Calculated properties

* KLaRu2O6 (space group I-42m), +1.5% biaxial strain in the (001) plane: r²SCAN ε_zz (z normal to the (001) plane) -1.037 %
* tetragonal zirconium trialuminide, +2% biaxial strain in the (001) plane: GGA-PBEsol ε_zz (z normal to the (001) plane) -0.901 %
* MgTi₄O₈ (space group R3̄m, #166): GGA-PBEsol E_f -2.99 eV per atom
* NbP (space group I41md), -4.5% biaxial strain in the (100) plane: LDA elastic strain energy 67.14 meV atom⁻¹, average in-plane normal stress (+ tensile, − compressive) -16.25 GPa
* GeHfO₄ (space group Cmmm, #65): PW91 (remark: doubtful: it includes the strain energy of another functional's geometry) E_f -2.51 eV per atom
* Mg₅HgO₆ (space group P2/m, #10): HSE06@PBE calculated smallest valence-to-conduction band gap at the same k-point 2.979 eV
* Al₇N₂P₃As₂ (space group Cm, #8): GFN1-xTB (tight binding) bulk modulus K 70 GPa
* Cs2TaNbO6 (space group P4/mmm): RPBE G_H 108.3 GPa, Hill-averaged Young's modulus 262.3 GPa, elastic stiffness coefficient c11 294.0 GPa, elastic stiffness coefficient c12 78.73 GPa, elastic stiffness coefficient c13 79.25 GPa
* layered LiCoO2 (space group R-3m), -1.5% biaxial strain in the (11-20) plane: BLYP conduction-band effective mass 1.53 m_e
* TiPtAl2 (space group Fm-3m): GGA-PBEsol elastic stiffness coefficient c12 129.9 GPa, elastic stiffness coefficient c44 84.67 GPa, largest atomic spin magnetic moment 1.290 μ_B, Voigt-Reuss-Hill Poisson ratio ν_VRH 0.329, polycrystalline longitudinal elastic wave velocity v_l 5.260 km s⁻¹, aggregate shear-wave velocity V_S 2.653 km s⁻¹
* LaAl₂Ge₂ (space group P3̄m1, #164), -0.75% biaxial strain in the (0001) plane: PBE+SOC DOS near E_F (about ±0.2 eV) 0.374 states/eV per atom
* Sr₂SbVO₆ (space group Pm, #6): GGA-PBE a 3.883 angstrom, cell length b 6.155 angstrom, length of lattice vector c 7.089 angstrom, crystallographic density D_x 4.518 g cm⁻³, ⟨d_NN⟩ 1.996 angstrom, lattice angle β of the conventional cell 105.7 °